At the HSE03 level, the (0 1 0) surface of Y2Rh2Zn (Immm, #71) (8.7 Å thick) shows an electronic density of states near the Fermi level (within about 0.2 eV) of 0.415 states/eV per atom.
At the r²SCAN level, the (110) surface of HfNbMn2 (P4/mmm) (6.5 Å film) (remark: doubtful) shows a work function of 4.4 eV.
At the rVV10 level, In18Ga6SbSe23 (P31m, #157) (remark: doubtful) shows a maximum local spin moment of 0.021 Bohr magnetons.
According to GGA-PBEsol, the (001) surface of lacunar spinel V4GaSe8 (F-43m) (10.0 Å film) has a total magnetic moment per atom of 0.4 μ_B/atom.